DFT results

Compound & Symmetry & System & Theory & Remark & Relaxation energy (charge 0, from the geometry of charge -1) [eV] & Huang Rhys factor (charge 0, from the geometry of charge -1) & Effective phonon energy (charge 0, along the 0/-1 configuration coordinate) [meV] & Relaxation energy (charge -1, from the geometry of charge 0) [eV] & Huang Rhys factor (charge -1, from the geometry of charge 0) & Effective phonon energy (charge -1, along the 0/-1 configuration coordinate) [meV] \\
\hline
monoclinic zirconia & No. 14 & As incorporated on the Zr sublattice (As_Zr), spin magnetic moments of 1 and 0 μB in charge states 0 and -1, respectively & HSE06 & one charge is never the lowest (negative U); such values missed their lab check & 0.98 & 23 & 36 & 1.31 & 32 & 37 \\